Simulation summary

Q: What does r2SCAN give for Ga3SiCN3 (space group No. 6)?
A: The Raman shift of the strongest line is 533 cm⁻¹, the integrated intensity of the strongest Raman line as a percentage of the total is 13, the Raman efficiency dS/dΩ of the most intense line is 22 ×10⁻⁹ per cm per sr, the Raman scattering efficiency integrated over the whole spectrum is 170 ×10⁻⁹ per cm per sr and the ⟨ε∞⟩ is 5.62.

Q: What does r²SCAN+U give for Sr3Cr2O6 (space group No. 139) (T/K = 600)?
A: The lattice heat conductivity is 2.7 W/m·K, the phonon thermal conductivity of the isotopically pure crystal is 2.7 W/m·K, the lattice contribution to the thermal conductivity with 100 nm grains is 2.4 W/m·K, the thermal diffusivity of the lattice is 0.96 mm²/s, the constant-volume volumetric heat capacity ρc_v is 2.87 MJ/(m³ K) and the anharmonic linewidth/frequency (heat-capacity-weighted, %) is 5.5.

Q: What does r²SCAN with spin–orbit coupling give for electron carriers in La3CuSnS7 (space group No. 173)?
A: The maximum S²σ/τ at 300 K is 12 ×10¹⁰ W/(m K² s), the maximum S²σ/τ at 600 K is 19 ×10¹⁰ W/(m K² s) and the maximum S²σ/τ at 900 K is 22 ×10¹⁰ W/(m K² s).

Q: What does r2SCAN give for Rb3TlIn2O6 (space group No. 12) (T/K = 300)?
A: The a-axis lattice thermal conductivity is 5.0 W/m·K, the lattice contribution to the b-axis thermal conductivity is 4.7 W/m·K and the phonon thermal conductivity parallel to c is 4.0 W/m·K.

Task: estimate the HSE06 with spin–orbit coupling result for holes in OsAl2 (space group I4/mmm).
Answer: S (300 K, doping 1e+18 cm⁻³) 443 μV/K, S (300 K, doping 1e+19 cm⁻³) 249 μV/K, S (300 K, doping 1e+20 cm⁻³) 90 μV/K and S (300 K, doping 1e+21 cm⁻³) 43 μV/K

Q: What does r2SCAN give for dolomite-type BaSn(BO3)2?
A: The phonon free energy Fph(50 K) is 94 meV/atom, the phonon free energy Fph(100 K) is 92 meV/atom, the phonon free energy Fph(200 K) is 83 meV/atom, the phonon free energy Fph(298 K) is 67 meV/atom, the phonon free energy Fph(600 K) is -11 meV/atom and the phonon free energy Fph(1000 K) is -166 meV/atom.

Q: What does r²SCAN+rVV10 give for La2TeS2 (space group No. 164) (T/K = 600)?
A: The cubic-to-harmonic force ratio in percent at classical thermal displacements is 26, the 100 × τ_4ph⁻¹/τ_total⁻¹ for heat-carrying modes is 15 and the tunnelling contribution as a percentage of thermal conductivity is 4.

Task: estimate the r²SCAN+rVV10 result for BiSb3Te6 (space group No. 160) (remark: without LO-TO splitting).
Answer: top zone-centre optical mode 171 cm⁻¹

Task: estimate the r2SCAN result for Nd2HgO4 (space group No. 12) (remark: 4f levels left out).
Answer: distance to the convex hull 0.0 meV/atom, density ρ 7.85 g/cc and ΔEf with SOC -2.764 eV/atom

Q: What does HSE06 with spin–orbit coupling give for electrons in ZnSc2Se4 (space group Fd-3m)?
A: The S (300 K, doping 1e+18 cm⁻³) is -313 μV/K, the S (300 K, doping 1e+19 cm⁻³) is -137 μV/K and the S (300 K, doping 1e+20 cm⁻³) is -39 μV/K.

Task: estimate the r²SCAN with spin–orbit coupling result for electrons in CaTiN2 (space group Pmmn) (remark: The undoped crystal's own electrons and holes change the coefficient by 10 μV/K or more up to 10¹⁸ per cm³ at 900 K, and the second set's often at heavier doping and lower temperature too. Those values hang on the gap, and on giving electrons and holes the same relaxation time. r2SCAN usually makes a gap too narrow. HSE06 gives these bands a gap of 1.84 eV).
Answer: S (300 K, doping 1e+18 cm⁻³) -472 μV/K, S (300 K, doping 1e+19 cm⁻³) -274 μV/K and S (300 K, doping 1e+20 cm⁻³) -87 μV/K

Task: estimate the r²SCAN+rVV10 result for In2TeS4 (space group I4/m).
Answer: mean atomic volume 25.6 Å³/atom

Task: estimate the r2SCAN result for ScPt2Si (space group No. 63).
Answer: pressure shift rate of the highest-frequency vibrational mode 3.4 cm-1/GPa, Grüneisen parameter γi of the highest-wavenumber mode 1.57, γ_min for phonon modes with ω ≥ 50 cm-1 1.45 and bulk modulus of elasticity 187 GPa

Task: estimate the r2SCAN result for Na2CuF4 (space group No. 14).
Answer: average frequency weighted by the Na partial VDOS 200 cm⁻¹, average frequency weighted by the Cu partial VDOS 215 cm⁻¹ and average frequency weighted by the F partial VDOS 274 cm⁻¹

Task: estimate the r2SCAN result for Ca3Zn2P4 (space group No. 12).
Answer: phonon free energy Fph(50 K) 36 meV/atom, phonon free energy Fph(100 K) 34 meV/atom, phonon free energy Fph(200 K) 18 meV/atom, phonon free energy Fph(298 K) -8 meV/atom, phonon free energy Fph(600 K) -129 meV/atom and phonon free energy Fph(1000 K) -349 meV/atom

Q: What does r²SCAN+U give for MgFe(CO3)2 (space group P-1) (at 600 K)?
A: The frequency at which the normalised accumulated lattice thermal conductivity reaches 50% is 120 cm⁻¹ and the frequency at which the normalised accumulated lattice thermal conductivity reaches 90% is 268 cm⁻¹.

Task: estimate the r2SCAN result for BaH2 (space group No. 62).
Answer: enthalpy of formation -0.64 eV/atom
Experimentally, BaH2 (Pnma) has a formation enthalpy of -40.8 kcal/mol (298 K).

Q: What does r²SCAN+rVV10 and r²SCAN give for ordered Sr0.5Ca0.5S (space group No. 166)?
A: The mean polar LO phonon energy is 40 meV.

Task: estimate the r²SCAN+rVV10 result for CrMo2Se4S2 (space group No. 7) (T/K = 600).
Answer: frequency at which the normalised accumulated lattice thermal conductivity reaches 50% 71 cm⁻¹ and frequency at which the normalised accumulated lattice thermal conductivity reaches 90% 135 cm⁻¹

Q: What does r2SCAN give for SmBi2O4I (space group No. 123)?
A: The high-frequency dielectric constant is 6.01, the ε0 − ε∞ is 21.7, the refr. index is 2.45, the optical birefringence is 0.208, the sub-bandgap reflectance is 0.177 and the electronic contribution to the polarizability is 22.7 Å³ per formula unit.

Q: What does r²SCAN with spin–orbit coupling give for electron carriers in AgScF4 (space group No. 14)?
A: The S (300 K, doping 1e+18 cm⁻³) is -437 μV/K, the S (300 K, doping 1e+19 cm⁻³) is -244 μV/K and the S (300 K, doping 1e+20 cm⁻³) is -86 μV/K.

Q: What does r2SCAN give for Ag2MgSiSe3S (space group Cm) (remark: signs depend on the cell's orientation)?
A: The d32 (SHG) is 7.89 pm/V, the d31 (SHG) is -6.44 pm/V, the d13 (SHG) is -2.84 pm/V, the d11 (SHG) is 2.51 pm/V, the d12 (SHG) is -1.23 pm/V and the d33 (SHG) is -0.57 pm/V.

Q: What does r2SCAN give for Ba3(BO3)As (space group No. 194)?
A: The mh* (Fröhlich model) is 1.4 m_e and the me* (Fröhlich model) is 1.0 m_e.

Task: estimate the HSE06 with spin–orbit coupling result for hole-type charge carriers in Tl3NbS4 (space group No. 217).
Answer: maximum S²σ/τ at 300 K 26 ×10¹⁰ W/(m K² s), maximum S²σ/τ at 600 K 45 ×10¹⁰ W/(m K² s) and maximum S²σ/τ at 900 K 54 ×10¹⁰ W/(m K² s)

Task: estimate the r2SCAN result for Sr2Sb2O5 (space group No. 62).
Answer: phonon free energy Fph(50 K) 51 meV/atom, phonon free energy Fph(100 K) 49 meV/atom, phonon free energy Fph(200 K) 34 meV/atom, phonon free energy Fph(298 K) 11 meV/atom, phonon free energy Fph(600 K) -99 meV/atom and phonon free energy Fph(1000 K) -302 meV/atom

Task: estimate the r²SCAN+rVV10 result for ZnC6H2O4N2·2H2O (space group P-1) (remark: without LO-TO splitting).
Answer: top zone-centre optical mode 3389 cm⁻¹

Task: estimate the HSE06 with spin–orbit coupling result for hole-type charge carriers in AgCuZnSnTe4 (space group No. 82).
Answer: largest ratio of power factor to scattering time at 600 K with a thermopower of at least 100 μV/K in magnitude 14 ×10¹⁰ W/(m K² s) and largest ratio of power factor to scattering time at 900 K with a thermopower of at least 100 μV/K in magnitude 31 ×10¹⁰ W/(m K² s)

Q: What does r²SCAN+rVV10 and r²SCAN give for AgGaGeSe4 (space group No. 82)?
A: The elastic constant C11 is 55.5 GPa, the elastic constant C12 is 24.3 GPa, the elastic constant C13 is 35.4 GPa, the elastic constant C33 is 57.4 GPa, the elastic constant C44 is 28.6 GPa and the elastic constant C66 is 25.7 GPa.

Task: estimate the r2SCAN result for Ca6Al7O16 (space group I-43d) (remark: may be too low, without LO-TO splitting).
Answer: phonon cut-off frequency ν_max 922 cm⁻¹

Q: What does r2SCAN give for TmPtAl (space group No. 62)?
A: The energy below which phonons contribute half of the electrical resistivity at 77 K is 9.8 meV.

Task: estimate the r²SCAN and HSE06 result for Eu3GaO6 (space group No. 36).
Answer: high-frequency dielectric constant 3.92, ε0 − ε∞ 9.74, refr. index 1.98, optical birefringence 0.033, sub-bandgap reflectance 0.108 and electronic contribution to the polarizability 16.6 Å³ per formula unit

Task: estimate the r²SCAN+U result for Mn2O3F (space group No. 38).
Answer: average frequency weighted by the Mn partial VDOS 308 cm⁻¹, average frequency weighted by the O partial VDOS 463 cm⁻¹ and average frequency weighted by the F partial VDOS 317 cm⁻¹